Calculated properties

Q: What does DFT (r2SCAN) give for Ti2Co6C in Fm-3m?
A: The ρ is 8.09 g/cm^3, the energy above the convex hull of competing phases is 110 meV per atom, the E_coh is 5.22 eV atom⁻¹ and the DOS at the Fermi level is 0.26 per eV per atom.

Task: estimate the the Boltzmann equation for a metal (r2SCAN, scaled by Ziman's formula, with PBEsol's spin-orbit correction) result for YAu2Al in P63/mmc.
Answer: phonon-limited resistivity at 77 K from the Ziman formula (r2SCAN, including any spin-orbit correction) 5.66 uOhm cm

Q: What does r2SCAN+U give for spinel ZnMn2O4?
A: The calculated energy gap is 1.5 eV.
Measurements on it find a band gap of 1.7 eV (spinel, p-type).

Task: estimate the DFT (r2SCAN) result for Fe13 Ir3 in Pm-3m, No. 221.
Answer: ρ 10.86 g/cm^3, energy above the convex hull of competing phases 0 meV per atom, E_coh 5.26 eV atom⁻¹ and DOS at the Fermi level 0.36 per eV per atom

Task: estimate the DFT (r2SCAN) result for the Mg1 P1 Rh2(110) surface in Pnma, No. 62.
Answer: E_surf 1.5 J m-2

Task: estimate the DFT (r2SCAN) result for trirutile ZnTa2O6.
Answer: ρ 8.42 g/cm^3, energy above the convex hull of competing phases 7 meV per atom and E_coh 6.61 eV atom⁻¹

Q: What does TASK give for Ag1 In1 Mg2 S4 in Cm, No. 8?
A: The calculated Eg,dir^TASK − Eg,fund^TASK is 0.03 eV.

Q: What does Boltzmann equation in the hybrid HSE06 give for ordered Hg0.25Zn0.75O in Pmn2_1, No. 31 (temperature: 300)?
A: The mean phonon thermal conductivity at 300 K from Boltzmann transport with the HSE06 hybrid functional is 5.90 W/(m·K), the lattice thermal conductivity along the least conductive direction at 300 K (BTE, HSE06) is 4.55 W/(m·K), the ratio of largest to smallest principal lattice thermal conductivity at 300 K from the phonon Boltzmann equation at the HSE06 level is 1.57, the HSE06 mean relative line width of the phonon modes at 300 K from the Peierls-Boltzmann equation is 1.74 % and the κC/(κP + κC) at 300 K (phonon BTE, HSE06) is 4.18 %.

Q: What does DFT (r2SCAN) give for Al1 In1 O3 in P6_3/mmc, No. 194?
A: The G-modulus is 99 GPa and the modulus of elasticity in tension is 256 GPa.

Task: estimate the r2SCAN+rVV10 result for ordered Sn0.5Ge0.5Te in Pm, No. 6.
Answer: K0 35 GPa

Q: What does Boltzmann transport at a constant relaxation time (r2SCAN's bands fitted to HSE06's, with spin-orbit coupling) give for ordered In0.875Al0.125As in F-43m, No. 216 (temperature: 900, bands: hse06, doping: 19)?
A: The thermoelectric power from the band structure alone for 10¹⁹ electrons/cm³ at 900 K is -113 μV K⁻¹, the transport effective mass at an electron density of 10¹⁹ cm⁻³ and 900 K is 0.09 m_0, the electron Fermi-surface complexity factor (carrier density 10¹⁹ cm⁻³, T = 900 K) is 0.6, the doping-optimized n-type power factor at 900 K for a 10 fs scattering time is 4.0 μW/(cm K²), the n-type PF_max (best axis, 900 K, τ = 10 fs) is 4.0 μW/(cm K²) and the n-type power factor anisotropy at 900 K (best-axis peak over worst-axis value at the same doping) is 1.0.

Q: What does Boltzmann equation in r2SCAN, with Hf's mass set to 45 give for Hf7B6CN2 in Cmmm (temperature: 300, mass of: Hf, mass: 45.0) (remark: without scattering by electrons; metallic, and in good metals electrons carry most of the heat; the lattice part leaves out scattering by electrons, so may be too high)?
A: The average lattice thermal conductivity at 300 K (BTE, r2SCAN) with the atomic mass of one element changed is 28.65 W/(m·K) and the κ_lat (avg., isotopically pure, 300 K, r2SCAN-BTE, mass of one element modified) is 30.65 W/(m·K).

Q: What does r2SCAN+rVV10 give for Au2 Ba1 Se4 Si1 in I222, No. 23?
A: The ρ is 6.74 g/cm^3, the energy above the convex hull of competing phases is 26 meV per atom and the E_coh is 4.03 eV atom⁻¹.

Q: What does ensemble Monte Carlo (on r2SCAN's valleys corrected by HSE06, with an input set by hand) give for Cu2 Se3 Si1 in Cc, No. 9 (bands: hse06, direction: fastest, kelvin: 300, field: 20, length: 50, height: 0.75) (remark: with an input chosen by hand, with imaginary phonons left out)?
A: The electron v_avg from x = 0 to 50 nm under an applied field of 20 kV/cm is 1.65 10⁷ cm/s and the electron mobility parallel to the electric field (Monte Carlo) is 2700 cm2/V·s.

Task: estimate the DFT (r2SCAN) result for Ga7 Ge2 in P-31m, No. 162.
Answer: formation enthalpy 0.2 eV atom⁻¹

Task: estimate the r2SCAN+rVV10 result for Ge1 Rb1 S3 Tl1 in C2/m, No. 12.
Answer: ρ 4.49 g/cm^3, energy above the convex hull of competing phases -7 meV per atom and E_coh 3.57 eV atom⁻¹

Task: estimate the DFT (r2SCAN) result for Ca1 Ir1 Mg4 in Cmcm, No. 63.
Answer: G-modulus 25 GPa and modulus of elasticity in tension 63 GPa

Task: estimate the DFT (r2SCAN) result for Dy1 Nb1 O4 in I4_1/amd, No. 141.
Answer: ε∞ 3.79, frequency of the lowest Γ-point optical mode 86 cm-1, wavenumber of the highest vibrational mode at the Brillouin zone center with TO–LO splitting 912 cm-1 and mean infrared-active phonon frequency 183 cm-1

Q: What does G0W0@r2SCAN give for GeTe2 in I-42d?
A: The minimum vertical gap from one-shot GW before the excitonic correction is 1.72 eV.

Task: estimate the Meep, on r2SCAN+rVV10 result for Bi2 La4 O1 in I4/mmm, No. 139.
Answer: wire-grid polarizer extinction ratio at 193 nm 11.5 dB and WGP transmittance at 193 nm 25 %

Q: What does r2SCAN+rVV10 give for the C1 N2 Y6(20-1) surface in C2/m, No. 12?
A: The E_surf is 1.1 J m-2.

Task: estimate the r2SCAN with spin-orbit coupling result for Bi4 Sn1 Te7 in P-3m1, No. 164.
Answer: E_inv (r2SCAN, negative for inverted bands) -0.27 eV

Q: What does r2SCAN+rVV10 give for the Be2 S3 Zn1(010) surface in Fdd2, No. 43?
A: The E_surf is 0.8 J m-2.

Task: estimate the r2SCAN+D4 result for BiSb3F20 in C2.
Answer: formation enthalpy -2.3 eV atom⁻¹

Q: What does r2SCAN+rVV10 give for the In4 Se8 Sn1(102) surface in P-4, No. 81 (remark: may be polar)?
A: The E_surf is 0.6 J m-2.

Q: What does DFT (r2SCAN) give for Ba10 O3 Sb4 in I4/mmm, No. 139?
A: The ρ is 5.54 g/cm^3, the energy above the convex hull of competing phases is 37 meV per atom, the E_coh is 4.07 eV atom⁻¹ and the DOS at the Fermi level is 0.42 per eV per atom.

Task: estimate the DFT (r2SCAN) result for IrSb in P63/mmc.
Answer: average volume per atom 20 Å^3/atom

Q: What does r2SCAN, for the best-conducting or the mean polarisation give for PrRe4Si2 in Cmmm (remark: above a zero of ε1 at 0.72 eV that is too damped to count)?
A: The lowest plasmon energy for the most conductive or the average polarisation is 18.41 eV.

Task: estimate the DFT (r2SCAN) result for As1 Co1 O3 Sc1 Sr2 in P4/nmm, No. 129 (remark: the magnetic order is undecided).
Answer: net magnetization 0.1 Bohr magnetons per atom

Task: estimate the r2SCAN+U result for the Mo1 Ni1 O6 Sr2(112) surface in I4/m, No. 87.
Answer: E_surf 1.2 J m-2

Task: estimate the anisotropic Eliashberg theory in r2SCAN result for Ca1 N2 Ta1 in R-3m, No. 166.
Answer: superconducting transition temperature from anisotropic Eliashberg theory with the r2SCAN functional 16.2 K

Task: estimate the DFT (r2SCAN) result for ordered Mg0.8Cd0.2Te in P3m1, No. 156.
Answer: calculated Kane energy at the minimum direct band gap 7.30 eV